DFT results

* Ag<sub>2</sub>Al<sub>3</sub>Sr [P6/mmm], lattice fixed to that of SrPd<sub>2</sub>Al<sub>3</sub>: HISS mean density of states in a window of roughly ±0.2 eV centred on E<sub>F</sub> 0.242 states/eV per atom
* AgMgZr<sub>4</sub> [P4/mmm]: r2SCAN+SOC mean density of states in a window of roughly ±0.2 eV centred on E<sub>F</sub> 0.830 states/eV per atom
* AgO<sub>2</sub>Pd [Pmna]: SCAN+rVV10 mean density of states in a window of roughly ±0.2 eV centred on E<sub>F</sub> 0.471 states/eV per atom
* C<sub>2</sub>TaZr [R3m], lattice fixed to that of TaNbC<sub>2</sub>: optB88-vdW mean density of states in a window of roughly ±0.2 eV centred on E<sub>F</sub> 0.438 states/eV per atom, mean Fermi velocity ⟨v<sub>F</sub>⟩ 3.780 10⁵ m/s